Simulation summary

Y2Hf2Ni3 (R-3m) | SevenNet-0 (machine-learned potential) | Hill-averaged shear modulus G$_{H}$: 18.37 GPa | isotropic Young's modulus in the Voigt–Reuss–Hill (VRH) scheme: 51.09 GPa | elastic constant C$_{11}$: 115.5 GPa | elastic constant C$_{12}$: 82.05 GPa | elastic constant C$_{13}$: 69.15 GPa | elastic constant C$_{33}$: 73.36 GPa
Cu2MnI4 (Fmm2) | MACE-MPA-0+D3(BJ) (machine-learned potential) | Hill-averaged shear modulus G$_{H}$: 10.37 GPa | isotropic Young's modulus in the Voigt–Reuss–Hill (VRH) scheme: 26.99 GPa | highest zone-center phonon frequency of the computed cell: 186.6 cm⁻¹ | VRH Poisson's ratio: 0.301 | longitudinal wave speed c$_{L}$ in a polycrystal: 2.598 km s⁻¹ | shear sound speed (polycrystalline): 1.386 km s⁻¹